{"formula": "cubic Sr3Pt4Ga4", "sg": "I-43m, no. 217", "xc": "r2SCAN", "density of states at the Fermi energy including spin-orbit interaction [per eV per atom]": 0.31}